First-principles data

Within DFT-PBEsol, VGeSi (space group I4mm, No. 107) is found to have a near-Fermi-level density of states (DOS, window half-width ≈ 0.2 eV) of 0.416 states/eV per atom, a mean Fermi velocity ⟨vF⟩ of 4.882 10⁵ m/s, a GH of 127.2 GPa, an E_Hill of 303.3 GPa, an elastic stiffness constant C11 of 250.6 GPa and an elastic stiffness constant C12 of 146.5 GPa. Ti₂TaS₅Se (space group P3m1, No. 156) was studied in rVV10, where its near-Fermi-level density of states (DOS, window half-width ≈ 0.2 eV) equals 0.366 states/eV per atom. V₂InN (space group P6₃/mmc, No. 194) was studied in DFT-HSE06, where its near-Fermi-level density of states (DOS, window half-width ≈ 0.2 eV) equals 0.528 states/eV per atom. Pd₂In₃ (space group P3̄m1, No. 164) (uniaxial [112̄0] strain of +2%, laterally clamped) was studied in TASK, where its near-Fermi-level density of states (DOS, window half-width ≈ 0.2 eV) equals 0.269 states/eV per atom. Within DFT-HSE06, LaSnN (space group P4/nmm) is found to have a near-Fermi-level density of states (DOS, window half-width ≈ 0.2 eV) of 0.671 states/eV per atom, a GH of 6.69 GPa, an E_Hill of 18.76 GPa, an elastic stiffness constant C11 of 60.69 GPa, an elastic stiffness constant C12 of 54.96 GPa and an elastic stiffness constant C13 of 13.60 GPa. Co₂ZnSi₂ (space group P4/mbm, No. 127) was studied in DFT-r2SCAN, where its near-Fermi-level density of states (DOS, window half-width ≈ 0.2 eV) equals 0.315 states/eV per atom. InAl2PAs2 (space group Immm) (on the lattice of GaAl2PAs2) was studied in DFT-r2SCAN, where its near-Fermi-level density of states (DOS, window half-width ≈ 0.2 eV) equals 0.317 states/eV per atom. Pt3Au2 (space group R-3m) was studied in DFT-PBEsol, where its near-Fermi-level density of states (DOS, window half-width ≈ 0.2 eV) equals 0.992 states/eV per atom, its GH equals 51.19 GPa, its E_Hill equals 143.3 GPa, its elastic stiffness constant C11 equals 346.3 GPa, its elastic stiffness constant C12 equals 199.2 GPa and its elastic stiffness constant C13 equals 186.0 GPa. Within DFT-r2SCAN, BaVN₃ (space group Cmcm, No. 63) (16 GPa) is found to have a near-Fermi-level density of states (DOS, window half-width ≈ 0.2 eV) of 0.163 states/eV per atom. Ti₂Zr₂GeSi (space group P4mm, No. 99) was studied in DFT-PBEsol (remark: doubtful: the average over energy may be far from the value at the Fermi level itself, and can even change the other way), where its near-Fermi-level density of states (DOS, window half-width ≈ 0.2 eV) equals 0.754 states/eV per atom. VNi₂Ga (space group P4/mmm, No. 123) was studied in vdW-DF-C09, where its near-Fermi-level density of states (DOS, window half-width ≈ 0.2 eV) equals 0.941 states/eV per atom and its mean Fermi velocity ⟨vF⟩ equals 3.185 10⁵ m/s. Within WC, Ni3In (space group Pm-3m) is found to have a near-Fermi-level density of states (DOS, window half-width ≈ 0.2 eV) of 1.060 states/eV per atom, a mean Fermi velocity ⟨vF⟩ of 2.258 10⁵ m/s, a spin polarization ratio near the Fermi energy of -45.11 % and a largest on-site spin moment of 0.239 μ_B.